Task: estimate the BEEF-vdW result for DyAgSn (P63mc).
Answer: net spin moment 1.58 μB/atom

Q: What does DFT-LDA give for a neutral tellurium vacancy (VTe) in CsBiSTe (R3m) (calculated in a cell of 28 atoms)?
A: The calculated largest spacing between adjacent energy levels near the Fermi level is 1.068 eV and the calculated energy gap between occupied and unoccupied states is 1.068 eV.

Task: estimate the PET-OMat-S (machine-learned potential) result for Cs4KNaAs2 (P-6m2).
Answer: bulk modulus 10 GPa

Task: estimate the r2SCAN meta-GGA result for a neutral arsenic vacancy (VAs) (site 4 of 5) in In7GaAs7Sb (Cm) (calculated in a cell of 32 atoms).
Answer: mean outward relaxation of the nearest neighbours around the defect -0.225 angstrom and maximum host-atom displacement 0.652 angstrom

Task: estimate the MACE-MPA-0 (machine-learned potential) result for Mn4Co3Ni (Fmm2).
Answer: formation energy from the elements -0.01 eV atom⁻¹

Q: What does DFT (PBEsol) give for BaSr2CaZr2Ti2O12 (R3m)?
A: The formation energy from the elements is -3.30 eV atom⁻¹.

Task: estimate the DFT (PBEsol) result for a (100) film of Mn2ZrGe2 (about 8 Å thick (on the ordered crystal's own axes)).
Answer: net spin moment 0.81 μB/atom

Q: What does r2SCAN meta-GGA give for Ga4Al2P5As (P3m1)?
A: The unit-cell parameter a is 3.871 angstrom and the c-axis lattice parameter is 19.15 angstrom.